According to HSE06, trigonal Sc2In4O9 [P-3c1, #165] has a calculated band gap of 4.01 eV. According to HSE06, NiIr2 [C2/m] has a calculated band gap of 0.00 eV.